formula & space group & theory & result \\
\hline
inverse weberite MnFeF5·2H2O & - & r²SCAN+U shifted to the HSE06 gap & refractive index along the a axis at 589 nm 1.60; b-axis refractive index at 589 nm 1.68; index of refraction for c-polarized light (589 nm) 1.59 \\
Cs2NaNiF6 & C2/m & r²SCAN+U shifted to the HSE06 gap & b-axis refractive index at 589 nm 1.56; n (λ = 589 nm, E nearly ⊥ ab) 1.58; n (λ = 589 nm, E at 8° to a) 1.59 \\
TlHg2MnCl8 & P-1 & r²SCAN+U+rVV10 & E_above_hull 65 meV/atom; mass density 5.14 g/cm3; DFT+SOC formation energy -0.956 eV per atom \\
RhIrZn6 & Pmm2 & r²SCAN & CIELAB lightness L* 80; CIELAB red-green coordinate a* 0.00; CIELAB b* (+ yellow, − blue) 4; CIE 1976 a,b chroma 4 \\
SrPtAuBi2 & P21/m & r²SCAN+rVV10 & interband contribution to ε_2 at 3 eV 10; interband contribution to ε_2 at 5 eV 6.8 \\
Na2TlBr5 & Cmcm & r²SCAN+rVV10 & electron effective mass m_e* along the c direction 0.23 mₑ; electron effective mass m_e* along the a direction 0.61 mₑ; m_e*[010] 0.85 mₑ \\
SrCaZnAsP & Cmc21 & r²SCAN & magnitude of C_Q(Ca) 1.49 MHz; position of the highest-frequency peak in the calcium NQR spectrum 0.315 MHz; zinc electric field gradient (V_zz) 2.54 ×10²¹ V/m²; asymmetry parameter of the electric field gradient at Zn 0.59; magnitude of C_Q(Zn) 7.48 MHz; position of the highest-frequency peak in the zinc NQR spectrum 2.12 MHz \\
MnSbS2Br & C2/m & r²SCAN+rVV10 & electron effective mass parallel to the layers 0.37 mₑ; n-type DOS effective mass 1.5 mₑ; effective density of states in the conduction band at 300 K 4.7e+19 per cm³; ΔE to next CB (same spin) 0.31 eV; hole effective mass 0.86 mₑ; effective mass of holes within the layers 1.2 mₑ \\
SnBi & Imm2 & r²SCAN+rVV10 & nearest-neighbour Sn–Bi distance 3.17 Å \\
PbMn3(BO3)4 & R32 & r²SCAN+U & B 2p PDOS per atom integrated over occupied states 1.0; DOS-weighted average of E − E_F over occupied B 2p states -6.17 eV; O 2p PDOS per atom integrated over occupied states 5.0; DOS-weighted average of E − E_F over occupied O 2p states -4.59 eV \\
Sc2RuGe & P4/mmm & r²SCAN & mean atomic volume 17.4 Å³ per atom \\
Na3CuF7 & Cm & r²SCAN & n-type DOS effective mass 16 mₑ; effective density of states in the conduction band at 300 K 1.5e+21 per cm³; ΔE to next CB (same spin) 1.86 eV; hole effective mass 44 mₑ; hole DOS mass m_dh 20 mₑ; N_v at 300 K 2.2e+21 per cm³ \\
La2Pd4ZnSb3 & P-4m2 & r²SCAN & nearest-neighbour Pd–Sb distance 2.60 Å; nearest-neighbour Pd–Zn distance 2.60 Å; nearest-neighbour La–Sb distance 3.41 Å \\
Ca2Ag2Sn3 & Cmcm & r²SCAN & density of states at the Fermi energy including spin-orbit interaction 0.35 per eV per atom \\
Ba2Nb3WO12 & R-3m & r²SCAN+U & compression modulus 97 GPa \\
Ti5S8 & Cm & r²SCAN+rVV10 & ω_p 1.59 eV; RMS Fermi velocity 2.00 ×10⁵ m/s; λ × ρ_0 43.2 ×10⁻¹⁶ Ω m²; lowest plasma frequency ω_p 0.31 eV; largest principal value of ω_p 2.00 eV; ρλ product along the best axis 29.5 ×10⁻¹⁶ Ω m² \\